Simulation summary

Q: What does r²SCAN give for C-doped InP (F-43m, 6.1×10²⁰ cm⁻³, 3.12% of P sites substituted) (regular array of uncharged dopant atoms, r2SCAN+rVV10-optimized cell of the undoped host, spin-orbit effects omitted) (remark: the same calculation in HSE06 missed its lab check)?
A: The optical band gap widening of the undoped host with the same number of holes in the rigid-band model is 0.324 eV, the optical effective mass m*$_{opt}$ (undoped host, rigid bands, same hole concentration) is 0.512 m0 and the unscreened ħω_p (undoped host, rigid bands, same hole concentration) is 1.28 eV.